DFT results

At the HSE06 level, ordered Sr$_{0.75}$Ca$_{0.25}$TiO$_3$ (C2) shows a mass density of 4.88 g/cc and a ΔE vs. competing phases of 10 meV per atom.

At the PBEsol level, dolomite CaMg(CO$_3$)$_2$ (R$\bar{3}$) (element: C) shows an absolute isotropic shielding of ¹³C averaged over sites of 4.7 ppm and a ¹³C chemical shielding spread among crystallographic sites of 0 ppm.